Calculated properties

At the GFN1-xTB (tight binding) level, trigonal GaAl5P5As (space group #156) (-1.2% biaxial strain in the (0001) plane) shows a strain energy of 3.042 meV/atom and a direction-averaged in-plane stress σ_ip (positive for tension) of -1.920 GPa.
According to PET-OMat-S (machine-learned potential), tetragonal MgMnZn (space group #129) (remark: doubtful: it relaxed to a cell whose proportions differ from the given one's by over 8%; without LO-TO splitting) has a top zone-centre optical mode of 228 cm⁻¹.
According to PBEsol, NbMoCo6 (space group P4/mmm) (remark: without LO-TO splitting) has a top zone-centre optical mode of 251 cm⁻¹.
According to r2SCAN, monoclinic Ag2HgSiSSe3 (space group #8) has an effective mass of electrons of 0.15 mₑ.